First-principles data

* (31$\bar{4}$0) grain-boundary interface in ruthenium: r²SCAN (on a learned potential's structure, mesh ang: 46) GB energy 1.99 J/m2
* Σ3 coincidence site lattice (CSL) boundary on the (112) plane of Cu: DFT (r2SCAN) GB energy 0.679 J/m2, grain boundary expansion 0.130 angstrom, resistance-area product 0.105 fΩ m²
* Σ11 CSL boundary in Mo with a (332) boundary plane: DFT (r2SCAN) GB energy 1.938 J/m2, grain boundary expansion 0.236 angstrom